Calculated properties

| formula | symmetry | functional | G [GPa] | elastic modulus [GPa] |
|---|---|---|---|---|
| FeAsO3 | No. 62 | r2SCAN+U | 80 | 203 |
| Hf2LiN3 | No. 164 | r2SCAN | 91 | 227 |
| Pt7Ni4 | No. 2 | r2SCAN | 85 | 227 |
| V2CuO5 | No. 2 | r2SCAN | 41 | 112 |
| KCuTeO5 | P21/m | r2SCAN+rVV10 | 25 | 64 |
| LiZn5Ti12O30 | Cm | r2SCAN | 62 | 165 |
| Nb3Hf5Sc2C10 | No. 166 | r2SCAN | 193 | 459 |
| Hf(CO3)2 | P21/c | r2SCAN | 19 | 46 |
| Zn4Ca4As2Te3Se2 | No. 164 | r2SCAN+rVV10 | 24 | 60 |
| LAMOX | No. 1 | r2SCAN | 36 | 94 |
| GdNaGe28Te6Se24 | No. 1 | r2SCAN | 19 | 46 |
| Ni3Th3Sb4 | No. 220 | r2SCAN+rVV10 | 72 | 179 |
| Ca4ReN4 | P-1 | r2SCAN | 53 | 133 |
| BiSc2Sb | No. 166 | r2SCAN | 38 | 96 |
| Na3W4O12 | Im-3 | r2SCAN | 111 | 269 |
| Sn2Co3Zr2 | No. 115 | r2SCAN | 74 | 188 |
| Li4SrSi2S2 | P-3m1 | r2SCAN | 38 | 90 |
| HgCd3In5Ga3S16 | R3m | r2SCAN | 24 | 66 |
| Os3B4 | No. 194 | r2SCAN | 221 | 551 |
| MoO3 | P-421c | r2SCAN+U | 31 | 73 |
| CoLi2N | No. 164 | r2SCAN | 45 | 112 |
| AlSc3 | No. 194 | r2SCAN | 45 | 111 |
| Rh2Mn2Sb | No. 129 | r2SCAN | 51 | 135 |
| Ti8Rb3O17 | No. 8 | r2SCAN | 55 | 142 |
| cubic lithium sulfide | - | r2SCAN | 35 | 83 |
| Al8Zn4MoW3 | No. 11 | r2SCAN+D4 | 116 | 281 |
| AlMn10Si9N20 | No. 1 | r2SCAN | 98 | 251 |
| Sn2Rh3Y | No. 191 | r2SCAN | 79 | 202 |
| Os2SbP7 | No. 1 | r2SCAN+rVV10 | 84 | 209 |
| GaBiY2O7 | No. 74 | r2SCAN | 91 | 233 |
| InLiSiTeSe3 | No. 1 | r2SCAN+rVV10 | 17 | 42 |
| Sr3MgHfSi3O12 | Ia-3 | r2SCAN | 78 | 196 |